Simulation summary

Calculations on trimethyl(pyrrolidino)silane adsorbed on Si(100)-(2×1), with one Cl on each dimer atom (molecular adsorbate, areal density 0.85 nm⁻²) with HSE06-D3//r2SCAN+rVV10 (remark: not checked against measurements) yield an E_slab+ads − E_slab − E_ads,free of -0.57 eV.
Calculations on tBuCOOH adsorbed on amorphous SiO2 with 2.1 OSiMe3 and 2.1 OH per nm² (molecular adsorbate, areal density 0.69 nm⁻²) with RPBE-D3//r2SCAN+rVV10 (remark: not checked against measurements; distant slab atoms move, so it may depend on the cell's size; one small patch, and a learned potential made the glass; the surface is metastable, as it has a lower form; at best metastable, as a reacted form is lower in r2SCAN+rVV10) yield an E_slab+ads − E_slab − E_ads,free of -0.71 eV.
With rev-vdW-DF2//r2SCAN+rVV10, we obtain for AlEt3 adsorbed on fluorinated monoclinic HfO2(-111), with 18.3 F per nm² (molecular adsorbate, areal density 0.76 nm⁻²) (remark: not checked against measurements; partly dissociated, with a bond stretched by over 18%; counts from the monomer, though the vapour can be largely dimers; the surface is metastable, as it has a lower form; a bond of the surface opens) an E_slab+ads − E_slab − E_ads,free of -0.87 eV.
Calculations on Si2H6 adsorbed on Si-terminated NiSi2(111) precovered with 3.3 acac per nm² (1.54 nm² cell, acac: acetylacetonate) with rev-vdW-DF2 (remark: this method missed its lab check on clean surfaces) yield a chemisorption or physisorption energy (negative if bound) of -0.30 eV.
With vdW-DF2, we obtain for TaCl5 adsorbed on a bare NiAl(110) slab (molecular adsorbate, areal density 1.08 nm⁻²) (remark: the same calculation in r2SCAN+rVV10 missed its lab check) an E_slab+ads − E_slab − E_ads,free of -0.63 eV.
Calculations on H2O adsorbed on hydroxylated wurtzite ZnO(10-10), with 3.0 terminal OH, 3.0 bridging OH and 3.0 H2O per nm² (molecular adsorbate, areal density 0.75 nm⁻²) with r2SCAN+rVV10 (remark: not checked against measurements) yield an E_slab+ads − E_slab − E_ads,free of -0.66 eV.
Calculations on Ni(EtCp)2 adsorbed on Ni/Si-terminated NiSi(111) with optB88-vdW//rev-vdW-DF2 (remark: the same calculation in rev-vdW-DF2 missed its lab check) yield a chemisorption or physisorption energy (negative if bound) of -2.21 eV and a formation energy relative to Ni(s), CH4(g) and H2(g) of 12.84 eV.
Calculations on O2 adsorbed on bare β-Ga2O3(010) (coverage 0.73 per nm², intact) with r2SCAN+rVV10 (remark: not checked against measurements; the program warned about an electronic state; the gap nearly closes, so it's sensitive to the cell and method; the surface is metastable, as it has a lower form) yield an E_slab+ads − E_slab − E_ads,free of -0.42 eV.
With optB88-vdW//rev-vdW-DF2, we obtain for CO surface species on a CoSi2(111) slab with silicon termination (remark: the same calculation in rev-vdW-DF2 missed its lab check) a chemisorption or physisorption energy (negative if bound) of -1.45 eV and a formation energy taking CH4(g), H2O(g) and H2(g) as reference states of 1.18 eV.
With optB88-vdW//rev-vdW-DF2, we obtain for N2* on NH-precovered Rh(111), 4.0 NH nm⁻² (periodic surface cell of 1.01 square nanometres) (remark: the same calculation in rev-vdW-DF2 missed its lab check on clean surfaces) a chemisorption or physisorption energy (negative if bound) of -0.56 eV and a change in E_ads with respect to the pristine surface (positive = less strongly bound) of 0.07 eV.
Calculations on ZrCp(NMe2)3 adsorbed on hydroxylated α-Al2O3(0001), with 15.3 bridging OH per nm² (coverage 0.73 per nm², intact) with RPBE-D3//r2SCAN+rVV10 (remark: not checked against measurements) yield an E_slab+ads − E_slab − E_ads,free of -1.18 eV.
With RPBE//rev-vdW-DF2, we obtain for Al(C2H5)2F adsorbed on Al-terminated γ-TiAl(110) (remark: the same calculation in rev-vdW-DF2 missed its lab check) a chemisorption or physisorption energy (negative if bound) of -0.61 eV and an E_form using solid Al and CH4, HF and H2 gases as references of 1.33 eV.
Calculations on SiH2(NHtBu)2 adsorbed on amorphous Si3N4 with 4.3 NH2 and 4.3 NH per nm² (molecular adsorbate, areal density 0.43 nm⁻²) with RPBE-D3//r2SCAN+rVV10 (remark: not checked against measurements; one small patch, and a learned potential made the glass; the surface is metastable, as it has a lower form) yield an E_slab+ads − E_slab − E_ads,free of -0.93 eV.
Calculations on adsorption of HBr on fluorinated anatase TiO2(101) bearing 5.2 terminal and 5.2 bridging F per nm² (molecular adsorbate, areal density 0.86 nm⁻²) with ωB97M-V//r2SCAN+rVV10 (remark: not checked against measurements) yield an E_slab+ads − E_slab − E_ads,free of -0.20 eV.
With r2SCAN+rVV10//rev-vdW-DF2, we obtain for SiBr2/C54-TiSi2(111) (Si-terminated) (remark: the same calculation in rev-vdW-DF2 missed its lab check; some starts fell apart, so it may be short-lived) a chemisorption or physisorption energy (negative if bound) of -2.28 eV and a formation energy taking HBr(g), SiH4(g) and H2(g) as reference states of -2.22 eV.
Calculations on RuCp2 adsorbed on a free monolayer of MoS2, with one top S in 16 missing (coverage 0.72 per nm², intact) with r2SCAN+rVV10 (remark: not checked against measurements; the gap nearly closes, so it's sensitive to the cell and method) yield an E_slab+ads − E_slab − E_ads,free of -0.55 eV.
With r2SCAN+rVV10//rev-vdW-DF2, we obtain for CH3F on Mo(321) (remark: the same calculation in rev-vdW-DF2 missed its lab check) a chemisorption or physisorption energy (negative if bound) of -0.63 eV and a formation energy taking CH4(g), HF(g) and H2(g) as reference states of 0.57 eV.
With ωB97M-V//r2SCAN+rVV10, we obtain for SiCl2/H/Si0.5Ge0.5(100)-(2×1) with 1 ML H, i.e. one H per surface dimer atom (molecular adsorbate, areal density 0.82 nm⁻²) (remark: not checked against measurements; one random arrangement of the alloy; at best metastable, as a reacted form is lower in r2SCAN+rVV10) an E_slab+ads − E_slab − E_ads,free of -0.55 eV.
With RPA+rSE@PBEsol//r2SCAN+rVV10, we obtain for BCl3 adsorbed on bare Ge(100), with buckled dimers (p(2×2)) (coverage 0.78 per nm², intact) (remark: not checked against measurements; partly dissociated, with a bond stretched by over 18%; at best metastable, as a reacted form is lower in r2SCAN+rVV10) an E_slab+ads − E_slab − E_ads,free of -0.97 eV.
Calculations on Al(Me-amd)(CH3)2 adsorbed on Ru(10-11) (Me-amd: N,N'-dimethylacetamidinate) with rev-vdW-DF2 (remark: this method missed its lab check; some starts fell apart, so it may be short-lived) yield a chemisorption or physisorption energy (negative if bound) of -3.11 eV and an E_form using solid Al and CH4, NH3 and H2 gases as references of 1.48 eV.
With RPBE-D3//r2SCAN+rVV10, we obtain for NH3 adsorbed on the hydroxylated bixbyite In2O3 (111) surface (3.4 bridging OH nm⁻²) (molecular adsorbate, areal density 0.56 nm⁻²) (remark: not checked against measurements) an E_slab+ads − E_slab − E_ads,free of -0.89 eV.
With rev-vdW-DF2//r2SCAN+rVV10, we obtain for adsorption structure of WCl6 on bare, non-hydroxylated m-ZrO2(-111) (molecular adsorbate, areal density 0.75 nm⁻²) (remark: not checked against measurements; at best metastable, as a reacted form is lower in r2SCAN+rVV10; a bond of the surface opens) an E_slab+ads − E_slab − E_ads,free of -1.36 eV.
Calculations on atomic O adsorbed on hydroxylated bixbyite Y2O3(111), with 3.1 bridging OH per nm² (0.52/nm² coverage) with rev-vdW-DF2//r2SCAN+rVV10 (remark: not checked against measurements; a bond of the surface opens) yield an E_slab+ads − E_slab − E_ads,free of -3.28 eV and an adsorption energy relative to ½ O2 of -0.20 eV.
With RPBE//rev-vdW-DF2, we obtain for CH3CHCH2 on Ir(111) (remark: the same calculation in rev-vdW-DF2 missed its lab check) a chemisorption or physisorption energy (negative if bound) of -0.36 eV and an energy of formation from CH4(g) and H2(g) of 2.67 eV.